DFT results

With r2SCAN+rVV10, we obtain for Hf$_{3}$VP$_{4}$ [P3m1, #156] a net spin moment of 0.2 μ_B/atom.